First-principles data

According to DFT-r2SCAN, cubic Zr₇TaC₈ in No. 225 has a mass density of 7.44 g/cm3, a formation energy ΔEcp relative to the most competing phases of -1 meV/atom, an atomisation energy per atom of 7.78 eV/atom and a density of states at the Fermi energy of 0.16 per eV per atom.

According to DFT-r2SCAN, the tetragonal MnNi₇(112) surface in No. 123 has an E_surf of 2.09 J/m^2.

According to HSE06+D3, Cs3Ag2F6 in C2/c has an average volume per atom of 20.7 Å3/atom.

At the r2SCAN+rVV10 level, rhombohedral Ti₂NiRhSb₂ in No. 160 shows a shear modulus of 51 GPa and a modulus of elasticity of 136 GPa.

At the DFT-r2SCAN level, tetragonal Ag₂HgSiSe₄ in No. 82 shows a mass density of 6.09 g/cm3, a formation energy ΔEcp relative to the most competing phases of 6 meV/atom and an atomisation energy per atom of 2.95 eV/atom.

At the DFT-HSE06 level, monoclinic LaTaO4 in P21/c shows a calculated smallest direct gap of 5.24 eV, a mass density of 7.79 g/cm3 and a formation energy ΔEcp relative to the most competing phases of -54 meV/atom.

According to DFT-HSE06, triclinic Bi(N₃)₃ in No. 2 has a calculated smallest direct gap of 3.06 eV.

At the r2SCAN+rVV10 level, orthorhombic La₂Ni₂Ag in No. 71 shows a total magnetic moment per atom of 0.00 μB/atom.

At the DFT-r2SCAN level, the orthorhombic Sr₂SnBi₂(011) surface in No. 71 shows an E_surf of 0.43 J/m^2.

According to DFT-r2SCAN, a single nickel impurity atom in CuAl2-type Cr₂B has a Ni solution energy E_sol of 0.30 eV, a dissolution energy of nickel at saturation of 0.36 eV and a Ni-induced volume change per dopant atom of -0.7 Å3.

At the r2SCAN+rVV10 level, the monoclinic Ga₇SbSe₂₀(101̄) surface in No. 8 shows an E_surf of 0.14 J/m^2.

At the DFT-r2SCAN level, a neutral missing aluminum atom in cubic Al₈SbAs₇ in No. 216 shows a total magnetic moment difference (cell with one vacancy minus perfect cell) of 0.00 μB.

At the the study of doping limits (r2SCAN, against HSE06's band edges) level, tetragonal Ag₂BeGeSe₄ in No. 82 shows an E_CBM − E_pin for n-type doping of 0.55 eV and a lowest Fermi level attainable by p-type doping, referenced to the VBM of 0.09 eV.

According to DFT-r2SCAN, Sr5Ag2O8 in I4/mmm has a shear modulus of 40 GPa and a modulus of elasticity of 106 GPa.

At the DFT-r2SCAN level, monoclinic UGe₃ in No. 12 shows a heat of formation of -0.20 eV/atom. When UGe3 (Pm-3m) is measured, the formation enthalpy is -25.5 kcal/mol (298 K).

At the DFT (LDA) level, the (20-21) surface of SrPd5 in P6/mmm shows an E_surf of 1.63 J/m^2.